ordered Sn₁.₅GeSi₀.₅C [Pm] was studied in DFT (r2SCAN) (remark: doubtful: the cell and its end members may not have kept one structure), where its mixing enthalpy with respect to Pm Ge₅SiC₂ and Pm Sn₅SiC₂ equals 61.20 meV per atom.